Ge2SiP3, two-dimensional (2D) nanosheet, +1.5% biaxial strain in its plane
functional: HSE06@PBE
electron affinity: 3.8 eV

In3Ga5Se8, sheet, -2% biaxial strain in its plane
functional: HSE06@PBE
remark: doubtful
electron affinity: 3.3 eV

BiSbTe3, sheet
functional: vdW-DF-cx
remark: doubtful
electron affinity: 4.3 eV

ZrSSe, two-dimensional (2D) nanosheet
functional: PBE
electron affinity: 5.1 eV

Bi2Te2S, two-dimensional (2D) nanosheet, +4% biaxial strain in its plane
functional: PBEsol
electron affinity: 5.0 eV

W2Se3Te, sheet, +2.25% uniaxial strain in its plane, at right angles to a shortest lattice vector
functional: PBE
remark: doubtful
electron affinity: 3.9 eV

Sn2SeS3, two-dimensional (2D) nanosheet, +1.5% biaxial strain in its plane
functional: r2SCAN
electron affinity: 5.4 eV

indium monotelluride (InTe), two-dimensional (2D) nanosheet
functional: PBE0@PBE
electron affinity: 3.5 eV

GaInSe2, two-dimensional (2D) nanosheet, +0.8% uniaxial strain along a shortest lattice vector
functional: LDA
remark: doubtful
electron affinity: 4.3 eV

Mo2SeS3, two-dimensional (2D) nanosheet, +1.6% uniaxial strain along a shortest lattice vector, other dimensions held
functional: PBEsol
electron affinity: 4.2 eV

hafnium diselenide (HfSe2), two-dimensional (2D) nanosheet, on the lattice of HfS2
functional: HSE06
electron affinity: 4.9 eV

BiSbSeTe2, two-dimensional (2D) nanosheet, +1.5% uniaxial strain in its plane, at right angles to a shortest lattice vector
functional: PBEsol
electron affinity: 4.6 eV

LiBr, sheet
functional: PBEsol
electron affinity: 2.0 eV

Mg2Cd2I5Cl3, sheet
functional: HSE06
electron affinity: 3.5 eV

InCl, sheet, on the lattice of InBr
functional: RPBE
electron affinity: 2.2 eV

ZrHf3Se4Te4, two-dimensional (2D) nanosheet
functional: r2SCAN
electron affinity: 4.8 eV

Sn2SSe, two-dimensional (2D) nanosheet, -1.2% uniaxial strain along a shortest lattice vector
functional: rev-vdW-DF2
remark: doubtful
electron affinity: 3.5 eV

GaInS2, two-dimensional (2D) nanosheet, on the lattice of InGaSe2
functional: PBE+D3(BJ)
remark: doubtful
electron affinity: 4.9 eV

Ga4SeS3, two-dimensional (2D) nanosheet, -1.6% uniaxial strain in its plane, at right angles to a shortest lattice vector
functional: HSE06@PBE
remark: doubtful
electron affinity: 3.4 eV

SnTi2ZrS8, two-dimensional (2D) nanosheet, +4% biaxial strain in its plane
functional: PBEsol
electron affinity: 5.9 eV

MoWS4, two-dimensional (2D) nanosheet
functional: PBE
electron affinity: 4.1 eV

Bi2MnS4, two-dimensional (2D) nanosheet
functional: PBE
electron affinity: 4.8 eV

antimony (Sb), two-dimensional (2D) nanosheet
functional: r2SCAN
electron affinity: 3.6 eV

antimony telluride (Sb2Te3), two-dimensional (2D) nanosheet
functional: r2SCAN+SOC
electron affinity: 4.5 eV

CdMnCl4, sheet, +2% uniaxial strain in its plane, at right angles to a shortest lattice vector
functional: HSE06
electron affinity: 3.2 eV

tin selenide (SnSe), two-dimensional (2D) nanosheet, +0.75% biaxial strain in its plane
functional: LDA
electron affinity: 3.8 eV

Sb4S3SeTe2, sheet, +1.2% uniaxial strain in its plane, at right angles to a shortest lattice vector
functional: LDA
remark: doubtful
electron affinity: 4.9 eV

Ba3SnO4, sheet, +2% uniaxial strain along a shortest lattice vector, other dimensions held
functional: LAK
remark: doubtful
electron affinity: 3.2 eV

SnSb2Te4, sheet
functional: r2SCAN
electron affinity: 4.2 eV

TaHgSeS2, two-dimensional (2D) nanosheet
functional: HSE06@PBE
electron affinity: 4.2 eV

TiZrS6, two-dimensional (2D) nanosheet, +1.5% biaxial strain in its plane
functional: PBEsol
remark: doubtful
electron affinity: 5.2 eV

magnesium iodide (MgI2), two-dimensional (2D) nanosheet
functional: PBE+D3(BJ)
electron affinity: 2.7 eV